Formula, System, Method, Remark, min. Al-N bond distance [Å], Longest Al–N bond [Å], Aluminum–gallium bond distance to the adsorbate [Å]
clean AlN(101̄0), "surface Al atom (bonded to 4 N, and to Ga of the adsorbate; 1.0 Å below the adsorbate-free surface's top heavy atom) beside reacted GaEt3 (split into C4H10Ga (on Al and N) and C2H5 (on Al)), coverage 1.08 per nm²", r²SCAN+rVV10, other products may be lower, 1.85, 1.89, 2.58